We ran PBEsol on orthorhombic Sc₃ZrN₄ (Cmmm, no. 65) (face: (2 0 1)) and found that its γ_(201) for the most stable termination is 1.43 J/m^2 and its (201) work function for the energetically most favorable termination is 2.56 eV.